| crystal | case | theory | remark | result |
|---|---|---|---|---|
| SiO₂ (amorphous, 4.1 surface OH per nm²) | C atom (in C2H4O; bonded to 3 H and C) of reacted MeCHO (inserted into a surface Si-O bond), coverage = 0.69/nm2 | r2SCAN+rVV10 | one small patch, and a learned potential made the glass; the surface is metastable, as it has a lower form; other products may be lower | bond length C-H 1.09 Å; bond length C-C 1.50 Å; height above the adsorbate-free surface's top heavy atom 0.2 Å |
| clean (110) surface of molybdenum | C atom (bonded to H and 2 C, and to Mo of the surface; C-C 1.44 to 1.47 Å, C-surface Mo 2.46 Å) of intact adsorbed thiophene, coverage = 0.89/nm2 | r2SCAN+rVV10 | at best metastable, as a reacted form is lower | bond length C-H 1.09 Å; height above the adsorbate-free surface's top heavy atom 2.1 Å |
| bare (1̄11) surface of monoclinic HfO₂ | C atom (bonded to 3 H and C; one of 4 alike) of intact adsorbed Hf(NEtMe)4, coverage = 0.76/nm2 | r2SCAN+rVV10 | - | bond length C-H 1.09 Å; bond length C-C 1.53 Å; height above the adsorbate-free surface's top heavy atom 5.0 Å |
| bare Ru(0001) | C atom (bonded to H, N and C, and to Ru of the surface; one of 2 alike) of intact adsorbed imidazole, coverage 0.99 per nm² | r2SCAN+rVV10 | - | bond length C-H 1.08 Å; bond length C-N 1.42 Å; bond length C-C 1.43 Å; bond length C-Ru (to the surface) 2.27 Å; height above the adsorbate-free surface's top heavy atom 2.2 Å |
| (111) surface of iridium with 25% of its fcc hollows occupied by oxygen in a 2×2 superstructure | C atom (bonded to 3 H and Pt; 4.3 Å above the adsorbate-free surface's top heavy atom; one of 2 alike) of intact adsorbed Pt(MeCp)Me3, coverage = 0.98/nm2 | r2SCAN+rVV10 | - | bond length C-H 1.09 Å; bond length C-Pt 2.05 Å |
| InGaZnO₄ (amorphous, 6.9 surface OH per nm²) | C atom (in CH3Al; bonded to 3 H and Al) of the adsorbed product of the step O-H* + O-AlMe2* → (O)2AlMe* + CH4 (earlier: AlMe3 monomer binds at O-H and loses Me as CH4), coverage = 0.86/nm2 | r2SCAN+rVV10 | one small patch, and a learned potential made the glass; the surface is metastable, as it has a lower form; the product may have lower forms | bond length C-H 1.09 Å; bond length C-Al 1.94 Å; height above the adsorbate-free surface's top heavy atom 0.8 Å |
| clean Si(100)-p(2×2) surface with asymmetric dimers | C atom (in C6H15O3Si; bonded to H, O and C, and to Si of the surface) of reacted Si(OEt)4 (split into C6H15O3Si (on Si) and C2H5O (on Si)), coverage = 0.85/nm2 | r2SCAN+rVV10 | other products may be lower | bond length C-H 1.09 Å; bond length C-O 1.45 Å; bond length C-C 1.52 Å; bond length C-Si (to the surface) 1.95 Å; height above the adsorbate-free surface's top heavy atom 1.5 Å |
| Al₂O₃ (amorphous, 7.2 surface OH per nm²) | C atom (bonded to 2 H, C and Ru) of intact adsorbed RuCpEt(CO)2, coverage = 0.90/nm2 | r2SCAN+rVV10 | one small patch, and a learned potential made the glass; the surface is metastable, as it has a lower form | bond length C-H 1.09 Å; bond length C-C 1.52 Å; bond length C-Ru 2.17 Å; height above the adsorbate-free surface's top heavy atom 0.8 Å |
| pristine TiN(100) | C atom (bonded to 2 H and 2 C; one of 2 alike) of intact adsorbed BuNH2, coverage = 0.86/nm2 | r2SCAN+rVV10 | - | bond length C-H 1.10 Å; bond length C-C 1.52 Å; height above the adsorbate-free surface's top heavy atom 3.4 Å |